Calculated properties

Q: What does HSE06+D3(BJ) give for monoclinic HfZr2S2Se2Te2 (space group Cm, monoclinic)?
A: The average DOS within approximately ±0.2 eV of the Fermi level is 0.045 states/eV per atom.

Task: estimate the r²SCAN+rVV10 result for orthorhombic W2IrNi (space group Pmmm, orthorhombic).
Answer: average DOS within approximately ±0.2 eV of the Fermi level 0.642 states/eV per atom and average Fermi velocity 3.917 10⁵ m/s

Q: What does vdW-DF-cx give for hexagonal Ca2PdAuP2 (space group P-6m2, hexagonal)?
A: The average DOS within approximately ±0.2 eV of the Fermi level is 0.306 states/eV per atom.

Task: estimate the vdW-DF3-opt2 result for rhombohedral Ti2AlC (space group R3m, rhombohedral).
Answer: average DOS within approximately ±0.2 eV of the Fermi level 0.360 states/eV per atom and average Fermi velocity 3.985 10⁵ m/s